Calculated properties

## Ru monomer at a triangular-microfacet B step of Ru(0001) with every third edge atom replaced by Ni
RPBE results
remark: the same calculation in r2SCAN+rVV10 missed its lab check on metal adatoms; functionals disagree on its spin; the added element's arrangement is assumed
E_ads at the step foot (vs. free atom, negative = bound): -5.155 eV

## isolated W adatom at a close-packed step edge of V(110)
r2SCAN+rVV10 results
remark: this method missed its lab check on metal adatoms; the adatom is metastable, as it's lower once it enters or rearranges the surface
E_ads at the step foot (vs. free atom, negative = bound): -7.023 eV

## a single Ni adatom at a close-packed step of Ir(100)
DFT-PBEsol results
remark: the same calculation in r2SCAN+rVV10 missed its lab check on metal adatoms; functionals disagree on its spin
E_ads at the step foot (vs. free atom, negative = bound): -5.780 eV

## one adsorbed chromium atom at a step with a triangular microfacet (B type) on the (111) surface of gold
RPBE results
remark: the same calculation in r2SCAN+rVV10 missed its lab check on metal adatoms
E_ads at the step foot (vs. free atom, negative = bound): -2.608 eV

## one adsorbed nickel atom at a step with a triangular microfacet (B type) on the (111) surface of platinum
RPBE results
remark: the same calculation in r2SCAN+rVV10 missed its lab check on metal adatoms; the program warned about an electronic state
E_ads at the step foot (vs. free atom, negative = bound): -3.769 eV

## isolated Fe adatom at the A step of stepped Os(0001) (square microfacet)
r2SCAN+rVV10 results
remark: this method missed its lab check on metal adatoms
E_ads at the step foot (vs. free atom, negative = bound): -5.618 eV

## a single Ru adatom at an A step (with a square microfacet) of Zn(0001)
r2SCAN+rVV10 results
remark: this method missed its lab check on metal adatoms; the adatom is metastable, as it's lower once it enters or rearranges the surface; the adatom is partly embedded, or the surface buckles under it; probably depends on the cell's size
E_ads at the step foot (vs. free atom, negative = bound): -5.064 eV

## isolated In adatom at the A step of stepped Cu(111) (square microfacet)
r2SCAN+rVV10 results
remark: this method missed its lab check on metal adatoms
E_ads at the step foot (vs. free atom, negative = bound): -3.514 eV

## isolated W adatom at the A step of stepped Hf(0001) (square microfacet)
r2SCAN+rVV10 results
remark: this method missed its lab check on metal adatoms; the adatom is metastable, as it's lower once it enters or rearranges the surface; the program warned about an electronic state; the slab's magnetism may be an artefact
E_ads at the step foot (vs. free atom, negative = bound): -6.693 eV

## isolated Ni adatom at the A step of stepped Ti(0001) (square microfacet)
RPBE results
remark: the same calculation in r2SCAN+rVV10 missed its lab check on metal adatoms
E_ads at the step foot (vs. free atom, negative = bound): -4.914 eV